{"compound": "diamond cubic Si", "space_group": "Fd-3m, no. 227", "system": "aluminum-gold pair (Al(Si)–Au(Si)), charge -1, spin 1/2, about Cs symmetry, nucleus: Si with 3 Si at 2.32 to 2.36 Å and 1 Au at 2.36 Å, 4.11 Å from the atom with the most spin", "method": "r2SCAN on HSE06 geometries", "remark": "rough, as it's sensitive to the k-mesh; the isotropic part lacks core polarization", "isotropic ²⁹Si hyperfine coupling a [MHz]": 25.6, "axial ²⁹Si hyperfine coupling b (A∥ = a + 2b) [MHz]": 1.91}